Simulation summary

Q: What does r2SCAN give for Hf3GeO8 (111) in No. 215?
A: The specific surface energy is 1.51 J/m².

Q: What does r2SCAN give for NaCl-type InTe?
A: The net spin moment is 0.00 μB per atom.

Q: What does r2SCAN+rVV10 give for HgCdSeS in I212121?
A: The bulk elastic modulus is 58 GPa.

Task: estimate the r2SCAN+rVV10 result for the (113) surface of CsYTe4 in P4/nmm.
Answer: work function φ 3.91 eV

Task: estimate the r2SCAN+rVV10 result for TaLi11CsSb3S16 in No. 2.
Answer: formation energy per atom -1.07 eV/atom

Task: estimate the HSE06 result for Sn3HfO8 in No. 31.
Answer: calculated band-gap energy 3.18 eV

Q: What does r2SCAN give for Al7LiO2N6 in No. 10?
A: The modulus of rigidity (G) is 103 GPa and the Young's modulus is 258 GPa.

Task: estimate the r2SCAN result for Ca5Sb3 in No. 193.
Answer: net spin moment 0.12 μB per atom